Calculated properties

Q: What does r²SCAN+rVV10 give for Ba2PCl (space group R-3m)?
A: The electron mass (in the ab plane) is 0.49 m_e and the electron mass (along c) is 0.46 m_e.